Task: estimate the GGA-PBE result for Cr$_{4}$OTe$_{3}$Cl$_{4}$ in Pmm2, no. 25 (remark: doubtful: it includes the strain energy of another functional's geometry).
Answer: ΔE$_{f}$ -0.77 eV per atom

Task: estimate the PET-MAD-S 1.6 (machine-learned potential) result for CaGa$_{2}$Sb$_{2}$ in R$\bar{3}$m, no. 166.
Answer: ΔE$_{f}$ -0.56 eV per atom

Q: What does GGA-PBEsol give for SrGa$_{2}$HfO$_{6}$ in Imm2, no. 44?
A: The ΔE$_{f}$ is -2.53 eV per atom.

Task: estimate the LAK result for LaPtSi in I4$_{1}$md, no. 109 (remark: doubtful: it includes the strain energy of another functional's geometry).
Answer: ΔE$_{f}$ -1.21 eV per atom

Task: estimate the rev-vdW-DF2 result for ordered SnS$_{0.375}$Se$_{0.375}$Te$_{0.25}$ in Pm, no. 6.
Answer: ΔE$_{f}$ -0.45 eV per atom

Task: estimate the SevenNet-0 (machine-learned potential) result for TaTi$_{3}$C$_{4}$ in Pm$\bar{3}$m, no. 221.
Answer: ΔE$_{f}$ -0.90 eV per atom

Q: What does GGA-PBE give for Nb2CSi in R-3m?
A: The ΔE$_{f}$ is -0.45 eV per atom.

Task: estimate the GGA-PBE result for WC$_{2}$ in P6$_{2}$22, no. 180.
Answer: ΔE$_{f}$ 1.21 eV per atom

Task: estimate the SCAN result for VHfSi$_{2}$ in Pmmm, no. 47.
Answer: ΔE$_{f}$ -0.31 eV per atom

Task: estimate the GGA-PBEsol result for ordered Rb$_{0.5}$Li$_{0.5}$I$_{0.5}$Br$_{0.5}$ in R3m, no. 160.
Answer: ΔE$_{f}$ -1.58 eV per atom

Q: What does GGA-PBE give for ordered Sr$_{0.5}$Ca$_{0.5}$TiO$_{3}$ in P4/mmm, no. 123?
A: The ΔE$_{f}$ is -3.09 eV per atom.

Q: What does PET-MAD-S 1.6 (machine-learned potential) give for W$_{2}$MoGeSi$_{5}$ in Cm, no. 8?
A: The ΔE$_{f}$ is -0.27 eV per atom.

Task: estimate the GGA-PBEsol result for PbZrO3 in Amm2.
Answer: ΔE$_{f}$ -2.59 eV per atom

Q: What does r²SCAN give for TiVO$_{4}$ in Cmmm, no. 65 (remark: doubtful: it includes the strain energy of another functional's geometry)?
A: The ΔE$_{f}$ is -2.93 eV per atom.

Q: What does GGA-PBE give for In$_{2}$GaP$_{3}$ in P3m1, no. 156?
A: The ΔE$_{f}$ is -0.27 eV per atom.

Task: estimate the SevenNet-0 (machine-learned potential) result for Y$_{3}$TaO$_{7}$ in Cmcm, no. 63.
Answer: ΔE$_{f}$ -3.43 eV per atom

Q: What does PET-MAD-S 1.6 (machine-learned potential) give for Hf3Nb2C5 in I4/mmm?
A: The ΔE$_{f}$ is -0.96 eV per atom.

Q: What does SCAN give for SrTi$_{2}$B$_{2}$O$_{7}$ in R32, no. 155 (remark: doubtful: it includes the strain energy of another functional's geometry)?
A: The ΔE$_{f}$ is -2.91 eV per atom.

Task: estimate the rev-vdW-DF2 result for Pb2OTe in P-4m2.
Answer: ΔE$_{f}$ -0.15 eV per atom

Q: What does GGA-PBE give for tetragonal BaNi2As2 in I4/mmm?
A: The ΔE$_{f}$ is -0.68 eV per atom.

Q: What does SevenNet-l3i5 (machine-learned potential) give for HfZr$_{3}$Ti$_{2}$N$_{6}$ in P$\bar{3}$m1, no. 164?
A: The ΔE$_{f}$ is -1.71 eV per atom.

Task: estimate the PET-OMAD-S (machine-learned potential) result for SrSnSb in R3, no. 146.
Answer: ΔE$_{f}$ -0.48 eV per atom

Q: What does GGA-PBE give for ErNbInC in P6$_{3}$mc, no. 186?
A: The ΔE$_{f}$ is -0.44 eV per atom.

Task: estimate the SevenNet-l3i5+D3(BJ) (machine-learned potential) result for Zn4SnSiO8 in I-4.
Answer: ΔE$_{f}$ -1.72 eV per atom

Q: What does AM05 give for Pt3HgO6 in Cmmm (remark: doubtful: it includes the strain energy of another functional's geometry)?
A: The ΔE$_{f}$ is -0.56 eV per atom.

Task: estimate the vdW-DF-cx result for ordered CGe$_{0.5}$Si$_{0.5}$ in C2/m, no. 12.
Answer: ΔE$_{f}$ 0.49 eV per atom

Task: estimate the revTPSS result for ReSSe in R3m (remark: doubtful: it includes the strain energy of another functional's geometry).
Answer: ΔE$_{f}$ -0.18 eV per atom

Task: estimate the PET-OMat-S (machine-learned potential) result for La$_{2}$PdCuSi$_{4}$ in Amm2, no. 38.
Answer: ΔE$_{f}$ -0.56 eV per atom

Task: estimate the r²SCAN result for ordered In$_{0.25}$Ga$_{0.25}$Al$_{0.5}$N in P$\bar{4}$2m, no. 111 (remark: doubtful: it includes the strain energy of another functional's geometry).
Answer: ΔE$_{f}$ -0.91 eV per atom

Q: What does GGA-PBEsol give for TaNbC2 in Fd-3m (remark: doubtful: it includes the strain energy of another functional's geometry)?
A: The ΔE$_{f}$ is -0.67 eV per atom.

Task: estimate the GGA-PBE result for Li$_{8}$CoO$_{6}$ in P6$_{3}$cm, no. 185.
Answer: ΔE$_{f}$ -1.72 eV per atom

Q: What does SCAN give for ordered W$_{0.5}$Mo$_{0.5}$Se$_{1.75}$Te$_{0.25}$ in Pm, no. 6 (remark: doubtful: it includes the strain energy of another functional's geometry)?
A: The ΔE$_{f}$ is -0.54 eV per atom.